1. Hf₂CN [C2/m, no. 12], -2% uniaxial strain along [100]: GGA-PBEsol average volume per atom 11.7 Å3/atom
2. Ga₅In₃N₈ [P3m1, no. 156]: r²SCAN average volume per atom 12.9 Å3/atom